formula & symmetry & system & theory & result \\
\hline
Mn$_2$Fe$_2$Tc$_2$O$_9$ & P$\bar{3}$c1 & - & HSE & theoretical band gap 1.86 eV \\
W$_2$O$_5$I$_2$ (001) & C2/m & against: water & band alignment (HSE06, as a correction to r2SCAN) & margin for making hydrogen at pH 7 by HSE06 -1.08 eV; margin for making oxygen at pH 7 by HSE06 0.87 eV; limiting margin for splitting neutral water by HSE06 -1.08 eV \\
AuGeP & R3m & - & r2SCAN+rVV10 & theoretical least direct gap 1.41 eV \\
La$_2$ZnRhSe$_6$ & P1 & spin polarization neglected & r2SCAN+rVV10 & theoretical least direct gap 0.12 eV \\